Computed values

## near-interfacial V_O defect with one F atom added, a-La2O3 on a-SiO2, at a depth of 0.5 Å in amorphous La2O3 from interface 1
r²SCAN results
remark: one site in one model; a nearby site is lower; a lower state of another sort isn't counted; a lower structure may be missing; not checked against measurements
E_b(F) referenced to F interstitial 4.8 Å inside a-SiO2, bound > 0, E_F = E_V of a-La2O3: 4.64 eV